Crystal, Symmetry, Case, Method, Remark, Result
Rb₂LiCoCl₆ (112̄0), P3̄m1, 13.7 Å film, DFT-r2SCAN, -, IP 6.47 eV
TiPd₂, I4/mmm, "Ge atom occupying a Pd lattice site (Ge_Pd), 1 in 18", rMS-RPBEl, doubtful: it includes the strain energy of another functional's geometry, ΔE_sub -0.83 eV
Rb₂PoBr₆, I4/m, "Se atom occupying a Br lattice site (Se_Br) (3-fold site), 1 in 24", r2SCAN+D3(BJ)-ATM, -, total magnetization of the cell 1 μ_B; largest local magnetic moment (spin contribution) 0.662 μ_B
BaPdP, P6₃/mmc, -, MACE-MPA-0 (machine-learned potential), -, bulk modulus 67 GPa
ZrTiCo₂Ni₁₂, I4/mmm, -, PET-OMat-S (machine-learned potential), -, Θ_D (elastic) 445.7 K
WSTe, -, sheet, HISS, -, calculated largest energy gap near the Fermi level 1.747 eV; calculated occupied-unoccupied gap 1.747 eV
YGeS (101), P4/nmm, 10.3 Å film, DFT-r2SCAN, doubtful, D(E) averaged from about 0.2 eV below to about 0.2 eV above E_F 0.198 states/eV per atom
Rh3Ga, -, "(111) film, about 13 Å thick", rev-vdW-DF2, -, work function φ 5.19 eV
Sc₄SbBi₃ (010), P2/c, 8.3 Å film, TASK, -, work function φ 3.71 eV
AuAlClBr3, P1, "sheet, 2 layers", rVV10, doubtful, IP 6.55 eV
MgCd₂Hg₄Te₇, Cm, "Sb atom occupying a Te lattice site (Sb_Te) (next to 3 Cd and 1 Hg), 1 in 21", DFT-HSE06, -, calculated largest energy gap near the Fermi level 0.636 eV; calculated occupied-unoccupied gap 0.000 eV
AlB₃N₂P₂, Cm, -, evGW0@r2SCAN, -, calculated band gap E_g 2.80 eV